DFT results

| Formula | Space group | Case | Method | Formation energy [eV per atom] |
|---|---|---|---|---|
| HgCd3Se4 | P-4m2 | - | r²SCAN+rVV10 | -0.60 |
| Al2 C1 S1 | I-42d, no. 122 | - | HSE06 hybrid DFT | -0.67 |
| Al4 Zn1 | R-3m, no. 166 | - | r2SCAN meta-GGA | 0.02 |
| K2 O8 Rb1 Tb1 V2 | P-3m1, no. 164 | - | r²SCAN+rVV10 | -2.85 |
| H2 P1 Pd6 | Pmma, no. 51 | - | r2SCAN meta-GGA | -0.27 |
| I1 Sn5 Te4 | I4/m, no. 87 | - | r²SCAN+rVV10 | -0.20 |
| Li4 Mg1 Pt1 S4 | P-1, no. 2 | spin-unpolarized | HSEsol | -1.22 |
| O7 Se1 Te2 | Pmn2₁, no. 31 | - | r²SCAN+D4 | -0.93 |